| Compound | Symmetry | Theory | E_vac − EF [eV] |
|---|---|---|---|
| (113)-oriented tetragonal Pd8Ga2Te surface | P4/mmm, No. 123 | r2SCAN meta-GGA | 4.71 |